compound  symmetry  system  method  result
strontium pyrotantalate (Sr2Ta2O7)  Cmcm  -  derived from HSE06, and from the study of self-trapping (r²SCAN, with the carrier's self-interaction removed), with any spin-orbit correction  computed band gap, with any spin-orbit shift, less the depth of the self-trapped electron's level 3.49 eV
Zr7Ir2Te2  Imm2  no spin  r2SCAN  computed band gap 0.00 eV